We ran rev-vdW-DF2 on O1 Zr3 [No. 167] and found that its energy difference E(P6322) − E(this phase) is 0.005 eV/atom and its energy difference E(R32) − E(this phase) is 0.000 eV/atom.